First-principles data

The 119Sn Mössbauer spectrum of AlPt12Sn3 [P4/mmm] was studied in r2SCAN meta-GGA, where its mean isomer shift against CaSnO3 or SnO2 equals 1.44 mm/s.

Ag2PbMnF8 [P2/m] was studied in r2SCAN+U, where its volume equals 14.6 Å³ per atom.

Within r2SCAN meta-GGA, LaMnRuSi2 [I-4m2] is found to have an absorption of a small sphere in water (400 to 700 nm) of 15 μm²/μm³ and an absorption of a small sphere in water (700 to 1350 nm) of 4.9 μm²/μm³.

Ni10ScZr [Pmmm] was studied in r2SCAN meta-GGA, where its states at the Fermi level equals 0.72 per eV per atom.